First-principles data

1. InAl3NSb3 [R3m]: SevenNet-l3i5 (machine-learned potential) c44 16.12 GPa, Poisson's ratio (Voigt–Reuss–Hill average) 0.382, polycrystalline longitudinal elastic wave velocity vl 3.925 km/s, transverse wave speed cT in a polycrystalline solid 1.716 km/s, Debye temperature from elastic constants 193.8 K
2. InPd2SnBi [C2/m]: r2SCAN+SOC (remark: doubtful: it includes the strain energy of another functional's geometry) ΔEf -0.33 eV/atom
3. Ir2SbAsS2 [P21], +2.25% shear strain between [100] and [010]: HSE06 average nearest-neighbor distance 2.386 Å, smallest first-neighbour distance of iridium 2.383 Å, largest Ir–ligand distance in the first coordination shell 2.557 Å
4. Cu3NbS4 [I-42m]: r2SCAN crystallographic density Dx 4.579 g cm⁻³, average nearest-neighbor distance 2.292 Å, a-axis lattice constant 5.319 Å, lattice parameter c 10.56 Å, avg. NN distance at the S site (4 neighbors) 2.297 Å
5. Au2ZnSiSeTe3 [P1]: TPSSh calculated E_gap 1.20 eV
6. NiCo2Al3 [I4/mmm]: PET-OMat-S (machine-learned potential) volume per atom 11.8 Å^3/atom
7. In6P3AsSb2 [P3m1]: PET-MAD-S 1.6 (machine-learned potential) (remark: without LO-TO splitting) top zone-centre optical mode 325 cm-1
8. In2HfSiO7 [Cm], +0.8% uniaxial strain along [001]: HSE06 largest In–ligand distance in the first coordination shell 2.502 Å, average strain perpendicular to the loading direction -0.262 %
9. Zr2Ir3CuSi4 [P-4m2], (001)-plane biaxial strain: +1%: r2SCAN a-axis lattice constant 3.965 Å, lattice parameter c 9.920 Å, crystallographic density Dx 9.957 g cm⁻³, average nearest-neighbor distance 2.476 Å, smallest first-neighbour distance of silicon 2.311 Å, largest Si–ligand distance in the first coordination shell 2.395 Å
10. Fe3Al2Si [P-3m1]: PBEsol a-axis lattice constant 3.953 Å, lattice parameter c 4.856 Å, crystallographic density Dx 6.307 g cm⁻³, average nearest-neighbor distance 2.406 Å, smallest first-neighbour distance of silicon 2.403 Å, largest Si–ligand distance in the first coordination shell 2.428 Å
11. MoPt3Ni [C2/c]: PBEsol ΔEf -0.26 eV/atom
12. Al4PAsSb2 [Cm], +3% uniaxial strain along [001], other dimensions held: mBJ calculated E_gap 1.50 eV
13. MoSn2S5Se [P3m1]: rev-vdW-DF2 electronic density of states near the Fermi level (within about 0.2 eV) 0.175 states/eV per atom
14. AuAgCu2In2 [P3m1]: PBEsol volume per atom 16.5 Å^3/atom
15. ZnAl5 [Cmmm]: PBEsol lowest optical phonon frequency at Γ (imaginary shown as negative) 106.6 cm-1
16. Bi3Te2S2 [C2/m]: PET-MAD-S 1.6 (machine-learned potential) (remark: doubtful: it relaxed to a cell whose proportions differ from the given one's by over 8%; without LO-TO splitting) top zone-centre optical mode 239 cm-1
17. Ba2PtPdSi4 [Amm2]: r2SCAN volume per atom 22.3 Å^3/atom
18. Ag6ZnGa [P-6m2], at 9 GPa: r2SCAN (remark: doubtful: the k-mesh, or the interpolation on it, may be too coarse) electronic density of states near the Fermi level (within about 0.2 eV) 0.263 states/eV per atom
19. La3Cu2Sn4 [C2/m], (100)-plane biaxial strain: +1%: HISS calculated E_gap 0.00 eV
20. TiWN2 [P3m1], -0.8% uniaxial deformation along [1-100]: PBEsol volume per atom 11.7 Å^3/atom
21. Ti2H3Br3 [Amm2]: rev-vdW-DF2 net magnetic moment μ 0.07 μ_B/atom
22. InGa4AlAs6 [Pmm2], in the unit cell of InGa4AlP6: LDA calculated E_gap 1.02 eV
23. La4PSe3 [I4/mmm], +2.25% biaxial strain in the (001) plane, other dimensions held: r2SCAN average nearest-neighbor distance 3.014 Å, smallest first-neighbour distance of selenium 3.049 Å, largest Se–ligand distance in the first coordination shell 3.166 Å
24. Rb2CdTiO4 [I-4]: r2SCAN+D3(BJ) calculated E_gap 3.62 eV